According to PET-OMat-S (machine-learned potential), the strontium mercury phosphide Sr₂HgP₂ in I4/mmm has a bulk modulus of 34 GPa. According to PBEsol, TaNbSi2C4 in P3m1 (-3% biaxial strain in the (10-10) plane) has a volume of 11.7 Å³ per atom. According to LDA, Cu2Si in P4/nmm (on the lattice of Ni2Si) has a density of states within about 0.2 eV of the Fermi level of 0.277 states/eV per atom. According to r²SCAN+D3(BJ), the molybdenum tantalum selenide MoTaSe₄ in P6̄m2 (at the lattice parameters of MoVSe₄) has a mean distance to the nearest neighbour of 2.543 Å and a mean distance from the Ta site to its 6 nearest neighbours of 2.561 Å. At the GW (G₀W₀@PBEsol) level, pyrophyllite dehydroxylate (Al₂O₁₁Si₄) (+0.75% (001) biaxial strain) shows a computed smallest direct gap of 7.177 eV. According to PBEsol, the W-Rh-Cu compound WRh₂Cu in I4/mmm has a density of states within about 0.2 eV of the Fermi level of 0.446 states/eV per atom, a mean Fermi velocity of 5.582 10⁵ m/s, a shear modulus (Hill average) of 117.7 GPa, a Young's modulus (Hill average) of 310.6 GPa, an elastic constant C11 of 370.2 GPa and an elastic constant C12 of 230.8 GPa. According to r²SCAN+SOC, Nb10SnPb in C2/m has a density of states within about 0.4 eV of the Fermi level of 0.779 states/eV per atom. At the r²SCAN+D3(BJ) level, At₄La₄SSe₃ in Cm shows a mean distance from S to its 4 nearest neighbours of 2.893 Å and a mean distance from Se to its 4 nearest neighbours of 2.945 Å. At the LDA level, BBaO₃ in P1 (at 3 gigapascals) shows a computed band gap of 3.27 eV. According to r²SCAN, the potassium hafnium hydride K₂HfH₆ in P6̄2m (+1% (0001) biaxial strain) has an energy relative to the unstrained cell of 0.722 meV/atom and a mean in-plane stress, positive in tension of 0.906 GPa. At the PET-OMAD-S (machine-learned potential) level, Ga3AlPAs3 in Pmm2 (remark: without LO-TO splitting) shows a highest zone-center phonon frequency of 406 cm⁻¹. According to TASK, Sr3CaO4 in Cmmm (remark: doubtful) has a mean electron effective mass of 0.55 electron masses.